Formula & Symmetry & System & Theory & Result \\
\hline
Ag$_{3}$SO$_{4}$F & No. 215 & - & HISS & average electron effective mass 0.48 mₑ \\
SrZrPbO$_{5}$ & No. 2 & - & GGA-PBEsol & isotropic shear modulus μ (Hill approximation) 36.07 GPa; E$_{Hill}$ 93.00 GPa; Hill-averaged Poisson ratio 0.289; isotropic aggregate V$_{P}$ 4.369 km/s; aggregate shear-wave velocity V$_{S}$ 2.379 km/s \\
AgAuSb & P4/nmm & - & GGA-PBEsol & N(E) within ~0.4 eV of E$_{F}$ 0.299 states/eV per atom; highest zone-center phonon frequency of the computed cell 160.2 cm^-1 \\
ordered In$_{0.4}$Ga$_{0.6}$N & No. 44 & - & GFN1-xTB (tight binding) & lowest Γ-point phonon frequency excluding acoustic modes (imaginary reported as negative) 69.07 cm^-1 \\
Ta3Mn2Fe & P4/mmm & - & MACE-MPA-0 (machine-learned potential) & lowest Γ-point phonon frequency excluding acoustic modes (imaginary reported as negative) 82.35 cm^-1 \\
KSnH & Ama2 & - & HSE06 & cell parameter a 4.665 Å; cell length b 13.15 Å; c-axis lattice parameter 5.513 Å; density 3.119 g/cc; ⟨d$_{NN}$⟩ 2.087 Å; shortest Sn–neighbor distance in the first coordination shell 1.803 Å \\
Hf$_{4}$N & No. 221 & -2.25% uniaxial strain along [001] & PET-OMat-S (machine-learned potential) & cell volume per atom 18 Å3/atom \\
CsRb2Cl3 & P-3m1 & - & N12 & bulk modulus K 14 GPa \\